ZrCuGe2 [P4/nmm], partner: Zn(0001), face: (1 1 0) by r2SCAN+rVV10 -> Wad on Zn(0001) (r²SCAN+rVV10) 1.86 J m⁻², wetting ratio Wad/2γ with Zn(0001) (r²SCAN+rVV10) 1.564
Cu6InGe [Pmm2] by r2SCAN+rVV10 -> Wad on Zn(0001) (r²SCAN+rVV10) 2.07 J m⁻², wetting ratio Wad/2γ with Zn(0001) (r²SCAN+rVV10) 1.736